amorphous Ga-Zn-O with Ga:Zn = 1:5, O atom (bonded to 4 Zn; 2.77 Å from the defect) at an O vacancy holding one H (charge +1; as H on metal; the missing O was bonded to 4 Zn; nearest metals Zn at 1.9 Å, Zn at 2.0 Å, Zn at 2.0 Å, Zn at 2.4 Å and Zn at 3.1 Å) by HSE06 on r2SCAN geometries (remark: such values missed their lab check; a learned potential made the glass) => NQCC C_Q for ¹⁷O -2.72 MHz
amorphous Ga-Zn oxide (Ga:Zn = 1:2), O atom (bonded to 1 Ga and 2 Zn at 1.81 to 1.98 Å), defect-free, quenched sample 3 by LAK on r2SCAN geometries (remark: such values missed their lab check; a learned potential made the glass; the sign means little, as η is near 1) => NQCC C_Q for ¹⁷O -4.40 MHz